cubic InN (110) in F4̄3m, slab thickness = 7.1 Å / BLYP / surface energy σ 1.07 J m-2
orthorhombic Ba₂Sn (010) in Pnma, slab thickness = 8.3 Å / PBE+D3(BJ) (remark: doubtful: it includes the strain energy of another functional's geometry) / surface energy σ 0.63 J m-2
NaCl-type BaS (110), slab thickness = 6.7 Å / PBE+D3(BJ) (remark: doubtful: it includes the strain energy of another functional's geometry) / surface energy σ 0.89 J m-2
monoclinic GaPRu₂ (100) in P2₁, slab thickness = 4.8 Å / PET-MAD-S 1.6 (machine-learned potential) / surface energy σ 1.73 J m-2
SrMgF4 in Cmc21, (010) surface, 22.1 Å film / PBE+D3(BJ) (remark: doubtful: it includes the strain energy of another functional's geometry) / surface energy σ 0.53 J m-2
cubic EuTe (001) in Fm3̄m, slab thickness = 15.9 Å / MACE-MPA-0 (machine-learned potential) / surface energy σ 0.33 J m-2
C54 Si₂Ti (010), slab thickness = 6.1 Å / GGA-PBEsol / surface energy σ 2.15 J m-2
cubic FK (001) in Fm3̄m, slab thickness = 10.8 Å / GGA-PBE / surface energy σ 0.18 J m-2